DFT results

Within HSE, Al on Si's site next to vanadium (V, which isn't a vacancy) on Si's site in 4H-SiC in P63mc (4H polytype, charge -1, spin 1/2, on the hexagonal site of Si and the quasi-cubic site of Si, about Cs symmetry, nucleus: Si with 4 C at 1.85 to 1.90 Å, 3.11 Å from the atom with the most spin, mean of 2 alike) is found to have an atomic spin population (Voronoi partitioning) of 0.008 electrons, an integrated s spin density inside the atomic PAW sphere of 0.003 electrons and an atomic p spin population ρp (PAW sphere) of 0.004 electrons. La on Hf's site next to Y on Hf's site in HfZrO4 in Pc (polar orthorhombic phase, Hf and Zr in alternate (001) planes, charge -1, spin 1/2, about C1 symmetry, nucleus: Y with 8 O at 2.15 to 2.94 Å, part of the defect, 2.22 Å from the atom with the most spin) was studied in PBEsol on HSE06 geometries (remark: this charge is never the stable one), where its atomic spin population (Voronoi partitioning) equals -0.004 electrons.